First-principles data

Q: What does BLYP+D3(BJ) give for Al2Ga2SbAs3 (space group Amm2) (-0.75% uniaxial strain along [010])?
A: The theoretical smallest direct gap is 0.460 eV.

Task: estimate the PBEsol result for NiCo3Si8 (space group Cmmm).
Answer: longest distance from Co to its first shell of neighbours 2.309 Å

Task: estimate the SevenNet-0 (machine-learned potential) result for Ga2BeP2S (space group P-6m2) (remark: without LO-TO splitting).
Answer: highest zone-center phonon 880 cm⁻¹

Q: What does PET-OMAD-S (machine-learned potential) give for ordered Pb3P0.5As1.5 (space group R-3m)?
A: The volume is 32 Å³ per atom.